First-principles data

| Compound | Symmetry | System | Theory | Remark | Result |
|---|---|---|---|---|---|
| Ag2NiO2Se2Sr2 | I4/mmm, #139 | - | GGA-PBEsol | - | net magnetic moment 0.08 μB/atom |
| B2CaSe4 | Cccm, #66 | at the lattice parameters of CaB2S4 | LAK | doubtful | hole mass (harmonic mean over directions) 0.469 m_e |
| Mo3Ta4 | I4/mmm, #139 | uniaxial [100] strain of +1% | r2SCAN-L | - | volume 17.1 Å³/atom |
| LiNa2SbSe4 | I-4, #82 | - | TASK | - | mean electron effective mass 0.74 m_e |
| WMo2Si2C5 | P3m1 | - | MVS | - | density of states within about 0.2 eV of the Fermi level 0.492 states/eV per atom |
| C4O2Se4 | P21/c, #14 | - | HSE06+D3 | - | theoretical band gap 3.50 eV |
| AlB4Mn3 | Pmmm, #47 | ε_biax = +2% in the (001) plane, all other strains zero | PBEsol+DMFT | - | largest lasting moment of a d shell in the paramagnet 1.412 μB; largest instantaneous moment of a d shell 2.255 μB |
| CN6O | Pnma, #62 | under an applied pressure of 4 GPa | rev-vdW-DF2 | - | onset of strong absorption (10 per μm) 3.411 eV; reflectance at 589 nm 15.21 %; refractive index at 589 nm 2.279; extinction coefficient at 589 nm 0.000; refractive index at 193 nm 1.451; extinction coefficient at 193 nm 1.687 |
| Br4Cl2CsLiTe | C2, #5 | under an applied pressure of 2 GPa | HSE | - | lattice constant a 6.624 Å; lattice constant c 7.494 Å; density 3.695 g/cm³; mean distance to the nearest neighbour 2.645 Å; shortest distance from Cs to its first shell of neighbours 3.241 Å; longest distance from Cs to its first shell of neighbours 3.482 Å |
| Mo5Nb2 | R-3m, #166 | - | r²SCAN | - | reflectance at 589 nm 60.30 %; refractive index at 589 nm 3.697; extinction coefficient at 589 nm 3.897; refractive index at 193 nm 0.935; extinction coefficient at 193 nm 3.199 |
| CaGaO8P2 | C2/m, #12 | at the lattice parameters of BaGaP2O8 | LAK | - | density of states within about 0.4 eV of the Fermi level 0.657 states/eV per atom |
| Ge2HfO8Ti | C2/m, #12 | - | MACE-MPA-0 (machine-learned potential) | - | volume 10.7 Å³/atom |